Calculated properties

1. trigonal BaNbP₂O₈ in P3̄m1: SevenNet-0 (machine-learned potential) energy of formation -2.57 eV/atom
2. orthorhombic lead chloride: r2SCAN meta-GGA lowest optical phonon at the zone centre (negative if imaginary) 24.57 cm⁻¹, mean electronic relative permittivity 4.555, long-wavelength refractive index (mean over directions) 2.134; vs experiment: electronic permittivity 4.5 (square of refractive index), refractive index 2.199 (cotunnite, at 589 nm)
3. orthorhombic Ru₂Co₃Ag₃ in Pmm2: DFT (PBEsol) lattice constant a 4.308 Å, lattice constant b 5.393 Å, lattice constant c 4.753 Å, density 10.56 g/cm³, mean distance to the nearest neighbour 2.540 Å
4. TlNiInF6 in P312, on the lattice of TlNiGaF6: DFT (PBEsol) bulk modulus 53 GPa
5. orthorhombic Ag₉Au in Pmmm: PET-MAD-S 1.6 (machine-learned potential) (remark: without LO-TO splitting) top optical phonon 154 cm-1
6. tetragonal Mo₄Ag in I4/m: r2SCAN meta-GGA density of states within about 0.2 eV of the Fermi level 0.908 states/eV per atom, shear modulus (Hill average) 60.54 GPa, Young's modulus (Hill average) 166.6 GPa, elastic constant C11 305.1 GPa, elastic constant C12 169.5 GPa, elastic constant C13 183.3 GPa
7. monoclinic strontium iron niobate in C2/m, -1.2% strain applied along the [010] axis: r2SCAN+rVV10 (remark: not the ground state) volume 12.3 Å³/atom
8. tetragonal HfMn₂Ga₅ in I4/mmm, ferromagnetic (100) planes stacked antiferromagnetically: DFT (PBEsol) volume 14.9 Å³/atom
9. tetragonal Cu₂InBTe₄ in I4̄: HSE06 hybrid DFT computed smallest direct gap 1.656 eV
10. orthorhombic Ag₃Au₅Al₆ in Amm2, under 7.5 GPa: DFT (PBEsol) (remark: doubtful) density of states within about 0.4 eV of the Fermi level 0.183 states/eV per atom
11. tetragonal MnAu₄Mg₃ in I4/mmm: vdW-DF-C09 net moment 0.50 μB/atom
12. β-Li3N in P63/mmc, +4.5% shear strain between [11-20] and [1-100]: RS-DDH computed smallest direct gap 3.618 eV
13. trigonal InAl₅P₃Sb₃ in P3m1, (0001)-plane biaxial strain: +1.6%: PET-OMat-S (machine-learned potential) energy relative to the unstrained cell 4.621 meV/atom, mean in-plane stress, positive in tension 1.748 GPa
14. rhombohedral Ba₂PdS in R3̄m, keeping the Ba₂PdSe lattice: DFT (PBEsol) bulk modulus 31 GPa
15. tetragonal Mn₃Al in P4/mmm: PET-OMat-S (machine-learned potential) volume 11.8 Å³/atom
16. rhombohedral SnGeSc₄Te₈ in R3m: DFT-LDA (remark: doubtful) mean electron mass 1.09 m_e
17. tetragonal SnPb₂Si₁₃ in P4̄2m, (001)-plane biaxial strain: -1.2%: SG4 volume 22.2 Å³/atom
18. trigonal SnPt₂SSe₅ in P3m1: r2SCAN-L computed band gap 0.31 eV
19. tetragonal Mn₃GeTe₄ in I4̄2m: DFT (PBEsol) (remark: not the ground state) volume 30.2 Å³/atom
20. L12 trinickel silicide, sheared by +2.4% between the [110] and [001] axes: HSE06 hybrid DFT computed band gap 0.00 eV; vs experiment: unstrained Ni3Si (Pm-3m): band gap 0 eV (metallic, no gap)
21. orthorhombic Ge₂H₆O₂Te in Cmcm: HSE03 (remark: doubtful) hole mass (harmonic mean over directions) 2.630 m_e
22. tetragonal MgCoPt₂B in P4/mmm: HSE06 hybrid DFT lowest optical phonon at the zone centre (negative if imaginary) 65.64 cm⁻¹
23. trigonal Ga₃AlNAs₃ in P3m1: SevenNet-0 (machine-learned potential) energy of formation -0.21 eV/atom
24. orthorhombic CoAlSn in Pnma: DFT (PBEsol) energy of formation -0.28 eV/atom